Simulation summary

r2SCAN run on Ag3 Y1 [I4/mmm], no spin finished: calculated E_gap = 0.00 eV